Computed values

1. rhombohedral InFBrI [No. 160]: r2SCAN+rVV10 m_e* 0.22 m_e
2. rhombohedral CuAuV2O6 [No. 146]: PBEsol (remark: doubtful: it relaxed to a cell whose proportions differ from the given one's by over 8%) m_e* 2.73 m_e